First-principles data

CCCHCHCCHO* + O* → CCCHCHCCO* + OH* on Mo(111) by rev-vdW-DF2 (remark: not checked against measurements) -> ΔE_r (each adsorbed species calculated separately) 0.05 eV
reaction RuO(tmm)* → RuO* + tmm* on Ru(0001), tmm: trimethylenemethane by RPBE//rev-vdW-DF2 (remark: this method puts whole depositions too far uphill) -> ΔE_r (each adsorbed species calculated separately) -0.36 eV
a-Si3N4 with 4.3 NH2/nm² and 4.3 NH/nm², reaction Ru(tmm)(CO)3 → RuC7H6O3(NH2)* (in which the surface's Si-N bond parts, with what it took from the surface in brackets; Ru(tmm)(CO)3 = tricarbonyl(trimethylenemethane)ruthenium), lateral cell area: 1.16 nm² by optB88-vdW//r2SCAN+rVV10 (remark: not checked against measurements; its edge-sharing tetrahedra may be unusually reactive; one patch of a glass that a learned potential made; the slab has a lower form) -> reaction energy with the products still adsorbed, referenced to the separated reactants -0.61 eV
SiOCH, modeled as methylated amorphous SiO2 with 2.8 Si-CH3 and 1.4 OH per nm², reaction [C2H3O2]* + Ru(tmm)(CO)3 → [C2H3O2]Ru(tmm)(CO)2* + CO (Ru(tmm)(CO)3 = tricarbonyl(trimethylenemethane)ruthenium) at a full inhibitor layer of acetic acid (bound by AcOH + OH* → C2H3O2* + H2O; 0.7 per nm²), lateral cell area: 1.45 nm² by rev-vdW-DF2//r2SCAN+rVV10 (remark: not checked against measurements; one patch of a glass that a learned potential made; the slab may have a lower form) -> reaction energy with the products still adsorbed, referenced to the separated reactants 1.18 eV, E(separated products) − E(separated reactants) 1.35 eV
Ir(CH2CHCH2)(CH2CHCH)* → Ir(CH2CHCH2)* + CH2CHCH* reaction on silicon-terminated IrSi(011) (axes b < a < c) by RPBE//rev-vdW-DF2 (remark: this method puts whole depositions too far uphill) -> ΔE_r (each adsorbed species calculated separately) -0.58 eV
hydroxylated (-111) surface of monoclinic HfO2, bearing 2.3 terminal and 2.3 bridging OH groups per square nanometre, reaction O-H* + O-MoO2Cl* → (O)2MoO2* + HCl (later ligand exchange; following O-H* + MoO2Cl2 → O-MoO2Cl* + HCl; the grafted Mo is bonded to two O of the surface), 1.31 nm² slab cell by HSE06-D3(BJ)//r2SCAN+rVV10 (remark: not checked against measurements) -> net reaction energy to the desorbed, separated products 1.76 eV, best-site reaction energy, products separated 1.63 eV, energy of reaction to the adsorbed products (desorption not included) 2.91 eV
formation of MoONCl2* and H* from MoO(NH)Cl2* on the Mo/N-terminated β-Mo2N(001) slab by r2SCAN+rVV10//rev-vdW-DF2 (remark: this method puts whole depositions too far uphill) -> ΔE_r (each adsorbed species calculated separately) 0.08 eV
the reaction Ta((CH3)3CN)N* → TaN* + (CH3)3CN* on N-terminated ε-TaN(10-11) by r2SCAN+rVV10//rev-vdW-DF2 (remark: this method puts whole depositions too far uphill) -> ΔE_r (each adsorbed species calculated separately) -0.18 eV
SiIN(C(CH3)(NCH3))(CH3)* → Me-amd* + SiI* on the Ru/Si-terminated (110) surface of CsCl-type RuSi, Me-amd: N,N'-dimethylacetamidinate by RPBE//rev-vdW-DF2 (remark: not checked against measurements) -> ΔE_r (each adsorbed species calculated separately) 0.32 eV
CH3CHC(O)CHCHCHC* + O* → CH2CHC(O)CHCHCHC* + OH* on Rh(111) by r2SCAN+rVV10//rev-vdW-DF2 (remark: not checked against measurements; the slab's lower magnetic state isn't used) -> ΔE_r (each adsorbed species calculated separately) 0.05 eV
bare Cu(111) surface, reaction RuO4 → RuO3* + O* at a full inhibitor layer of ethanol (bound by EtOH → C2H5O* + ½ H2; 4.7 per nm²), lateral cell area: 1.48 nm² by r2SCAN+rVV10 (remark: not checked against measurements; the inhibitors move aside, over an unknown barrier) -> reaction energy with the products still adsorbed, referenced to the separated reactants -3.15 eV
bare Co(0001) surface, reaction [C6H5N]H* + Hf(NMe2)4 → [C6H5N]Hf(NMe2)3* + HNMe2 (Hf(NMe2)4 = tetrakis(dimethylamido)hafnium) at a full inhibitor layer of aniline (bound by aniline → C6H6N* + ½ H2; 2.0 per nm²), lateral cell area: 1.47 nm² by rev-vdW-DF2//r2SCAN+rVV10 (remark: not checked against measurements; the separated products may be too high) -> E(separated products) − E(separated reactants) -0.70 eV